Simulation summary

formula  system  theory  remark  result
otherwise H-terminated Si(001)-2×1  band of the Ge-B stretch of BH2 bonded to Ge and Si (mixed with the Si-B stretch of BH2 bonded to Ge and Si; motion of the slab's own bonds; one mode per cell) at the reacting site after the step B2H6(g) → BH3* + BH3(g) (at the two atoms of one dimer (bare Si and bare Ge)), 2.4 nm² cell  r²SCAN+rVV10  the product may have lower forms  vibrational frequency in the harmonic approximation 507 cm-1; ω_harm (D in place of H) 476 cm-1
hydroxylated α-cristobalite SiO2(101) (single silanols, 4.9 OH/nm²)  loss peak (mostly the antisymmetric Si-H stretch of SiH2 bonded to I and O) in the infrared difference spectrum (after less before, reacting groups only, field normal to the surface, 20 cm-1 line width) of the step O-SiH2I* + H2O → O-SiH2(OH)* + HI (earlier: SiH2I2 binds at O-H and loses I as HI), 1.6 nm² cell  r²SCAN+rVV10  such values missed their lab check in r2SCAN+rVV10; the product may have lower forms  vibrational frequency in the harmonic approximation 2284 cm-1